compound	symmetry	method	ΔH_mix relative to PdCuAu6 (I4/mmm) and PdCuAg6 (I4/mmm) [meV atom⁻¹]
PdCuAg3Au3	C2	PET-OMAD-S (machine-learned potential)	-29.05